According to DD-RSH-CAM, as a correction to r2SCAN, aluminum selenide(010) surface (Cc) has an E_vac − E_VBM (DD-RSH-CAM, lowest-energy surface) of 6.59 eV and an electron affinity (EA) from the DD-RSH-CAM hybrid functional of 3.01 eV.
According to DD-RSH-CAM, as a correction to r2SCAN, Cs₂SnF₄(001) surface (Pnma) has an E_vac − E_VBM (DD-RSH-CAM, lowest-energy surface) of 4.81 eV and an electron affinity (EA) from the DD-RSH-CAM hybrid functional of 0.08 eV.